## amorphous Si2N2O with 1.7 NH2, 3.4 OH and 3.4 NH per nm², reaction Hf(NMe2)4 → HfC8H24N4(H)* (in which the surface's O-H bond parts, with what it took from the surface in brackets; Hf(NMe2)4 = tetrakis(dimethylamido)hafnium), 1.18 nm² cell
r2SCAN+rVV10 results
remark: this method missed its lab check on barriers; from a constrained structure, not a true saddle; its edge-sharing tetrahedra may be unusually reactive; one patch of a glass that a learned potential made; the slab has a lower form
ΔE‡ relative to the separated reactants: -1.62 eV

## exchange reaction Al(C2H5)3(g) + SiH2Cl2(g) → Al(C2H5)2Cl(g) + SiH2ClCH2CH3(g)
r2SCAN-D4//ωB97X-D3(BJ) results
remark: not checked against measurements
ΔH_rxn at 298 K: -96.7 kJ/mol

## gas-phase reaction BMe2(OEt) → BHMe2 + MeCHO
CCSD(T)//PBE0-D3(BJ) results
remark: not checked against measurements
enthalpy of reaction at 298 K: 208.9 kJ/mol

## RhH(PF3)4(g) + 1/3 Si3H8(g) → RhSi(s) + 4 PF3(g) + 11/6 H2(g)
optB88-vdW//rev-vdW-DF2 results
remark: this method missed its lab check, putting depositions too far uphill
electronic energy of reaction: 0.15 eV
reaction Gibbs energy at 200 °C with all gaseous species at partial pressures of 1 bar: -3.14 eV
reaction Gibbs energy at 300 °C with all gaseous species at partial pressures of 1 bar: -3.76 eV
reaction Gibbs energy at 400 °C with all gaseous species at partial pressures of 1 bar: -4.37 eV

## interstitial Cu in amorphous TiSi2O6, net charge +2, Fermi energy at midgap, cell average over ground-state sites
HSE06 on r2SCAN geometries results
remark: not checked against measurements; a learned potential made the glass
solution energy relative to a free Cu atom: -2.19 eV

## Ru(0001)/ZrAl(001) junction between hcp Ru and CrB-type ZrAl, bottom-up sequence, lattice matching 8:3 (surface cells), largest strain 2.8%, in-plane rotation of close-packed rows 9° per successive crystal
DFT (r2SCAN) results
remark: this method missed its lab check; an idealized interface
work of adhesion between lower Ru and upper ZrAl: 4.33 J/m^2

## gas-phase dissociative ionization e⁻ + GaMe(OH) → GaMe + OH⁺ + 2 e⁻
ωB97M-V//ωB97X-D3(BJ) results
remark: not checked against measurements
thermochemical threshold Eth(0 K): 15.81 eV

## an isolated pair of neutral Mg and Ba atoms, lowest electronic state found, classical scattering by the repulsive part of the potential, Mg striking Ba at rest, by laboratory energy
scalar-relativistic r2SCAN results
remark: not checked against measurements
−(1/N)(dE/dx)_n at E = 118 eV: 132 eV Å²
−(1/N)(dE/dx)_n at E = 353 eV: 216 eV Å²
−(1/N)(dE/dx)_n at E = 1177 eV: 357 eV Å²
−(1/N)(dE/dx)_n at E = 3531 eV: 503 eV Å²